Computed values

orthorhombic Y4Co3Ni [Pmm2] | r²SCAN (remark: metallic, and in good metals electrons carry most of the heat) | K/μ 2.49 | longitudinal sound velocity vL 4.25 km/s | transverse sound velocity 2.17 km/s | Debye sound velocity vD 2.43 km/s | Debye characteristic temperature 264 K | glass limit of κ_lat 0.63 W m⁻¹ K⁻¹